Computed values

hafnon (hafnium silicate), vacant Hf site (Va_Hf), charge +2, spin 1, about C2 symmetry, nucleus: Hf with 8 O at 2.04 to 2.39 Å, 2.34 Å from the atom with the most spin, mean of 2 alike; PBEsol on HSE06 geometries (remark: the state is in doubt; the isotropic part lacks core polarization); isotropic component of the ¹⁷⁷Hf hyperfine tensor -5.18 MHz; ¹⁷⁷Hf anisotropic hyperfine parameter b (A∥ = a + 2b) -0.27 MHz